Simulation summary

Calculations on Ag2FBr [Amm2, #38] (12 GPa) with PBEsol yield a density of states within about 0.2 eV of the Fermi energy of 0.047 states/eV per atom. When SiC (P63mc) is measured, a = 3.081, c = 10.085 Å (4H) and the density is 3.21 g/cm³ (mixed 4H and 6H, ceramic, sintered with 1.5 wt% C added, about 0.6 wt% O in powder). With PBEsol, we obtain for 4H-SiC [P63mc, #186] a unit-cell parameter a of 3.076 angstrom, a c of 10.07 angstrom, a crystal density of 3.227 g/cc, a mean NN distance of 1.883 angstrom, a shortest Si–neighbor distance in the first coordination shell of 1.882 angstrom and a maximum first-shell bond length around silicon of 1.893 angstrom. With LDA, we obtain for TiMo [Cmmm, #65] (+3% [001] uniaxial strain) (remark: doubtful) a strain-induced change in total energy of 6.401 meV/atom. With rev-vdW-DF2, we obtain for Cr2OSeI2 [Pmm2] a V/N of 23.7 Å³ per atom. Experiment gives unstrained CoSi (P213) a density of 6.57 g/cm³. With PBE, we obtain for CsCl-type CoSi [Pm-3m, #221] (+2.4% (111) biaxial strain) a unit-cell parameter a of 2.809 angstrom, a crystal density of 6.530 g/cc, a mean NN distance of 2.358 angstrom, a shortest Si–neighbor distance in the first coordination shell of 2.358 angstrom, a maximum first-shell bond length around silicon of 2.457 angstrom and an ε⊥ (normal to the (111) plane) of -2.228 %. Calculations on Pb4SnSe5 [I4/mmm, #139] (+2% (001) biaxial strain) with PBE yield a strain-induced change in total energy of 8.528 meV/atom and an average in-plane normal stress (+ tensile, − compressive) of 2.205 GPa. Calculations on SrSiSb [R3, #146] with AM05 yield a V/N of 29.3 Å³ per atom. Calculations on delafossite ScCuO2 [R-3m, #166] (4.5 GPa) with PBEsol yield a relative volume variation of -2.971 %. Calculations on CdIn2 [Fm-3m, #225] with SevenNet-0 (machine-learned potential) yield a polycrystalline shear modulus in the Voigt-Reuss-Hill approximation of 5.29 GPa, a VRH Young's modulus of 15.19 GPa, an elastic tensor component C11 of 42.73 GPa, an elastic tensor component C12 of 37.10 GPa, an elastic tensor component C44 of 8.07 GPa and a Hill-averaged Poisson ratio of 0.435. Calculations on La5YO9 [P3m1, #156] (+2.25% [0001]/[1-100] shear strain) with PBE yield a strain-induced change in total energy of 1.503 meV/atom and a shear stress σs of 1.341 GPa. With PBEsol, we obtain for Ti2WAl5 [Pmm2] (+2% biaxial strain in the (001) plane) a unit-cell parameter a of 3.910 angstrom, a lattice constant b of 4.130 angstrom, a c of 7.762 angstrom, a crystal density of 5.490 g/cc, a mean NN distance of 2.704 angstrom and a shortest Al–neighbor distance in the first coordination shell of 2.671 angstrom. Calculations on TiPtS2Se2 [P3m1, #156] with optB88-vdW (remark: doubtful: it includes the strain energy of another functional's geometry) yield an E_form of -0.87 eV/atom. Calculations on NbMoSe2Te2 [P2/m] with LDA (remark: doubtful: it relaxed to a cell whose proportions differ from the given one's by over 8%) yield a V/N of 22.7 Å³ per atom. With MS2, we obtain for BaSnHf2O6 [P4/mmm, #123] (remark: doubtful: it includes the strain energy of another functional's geometry) an E_form of -3.04 eV/atom. With rigid-ion Morse (force field), we obtain for ordered Ge0.5Si0.5O2 [Cmmm, #65] (uniaxial ε_[001] = +2.4%, ε⊥ = 0) a strain-induced change in total energy of 8.578 meV/atom and a uniaxial stress σ (positive in tension) of 12.46 GPa. Calculations on Zr2Nb3C2N3 [I4mm, #107] (-1.5% (100) biaxial strain) with PET-MAD-S 1.6 (machine-learned potential) yield a strain-induced change in total energy of 6.863 meV/atom and an average in-plane normal stress (+ tensile, − compressive) of -6.455 GPa. Calculations on BaSrTi2O6 [I4mm, #107] (+2% (100) biaxial strain) with PBEsol yield a strain-induced change in total energy of 8.090 meV/atom and an average in-plane normal stress (+ tensile, − compressive) of 5.266 GPa. Calculations on CaTi2Cr2O9 [Pmmn, #59] with PBE+U yield a maximum atom-resolved spin moment of 2.090 Bohr magnetons. With PBEsol, we obtain for BaCd2S3 [Cmmm] a V/N of 27.0 Å³ per atom. Calculations on CuAlSb4O12 [P2/m] with HSE06 yield a magnetic moment of 0.00 μB per atom. Calculations on Cs2NaYCl6 [Fm-3m] (at 0.5 GPa) with HSE06@PBE yield a calculated band-gap energy of 6.68 eV. With PBE, we obtain for Sn2Pb3Si3 [P3m1] a bulk modulus B0 of 37 GPa. With SevenNet-0 (machine-learned potential), we obtain for Sr3TiRu2O9 [Cmmm, #65] (+2.25% [100] uniaxial strain) a V/N of 12.6 Å³ per atom. Calculations on HgZn3S3Te [Cm, #8] (uniaxial ε_[001] = +1.5%, ε⊥ = 0) with PBEsol yield a mean NN distance of 2.415 angstrom, a shortest S–neighbor distance in the first coordination shell of 2.359 angstrom and a maximum first-shell bond length around sulfur of 2.540 angstrom.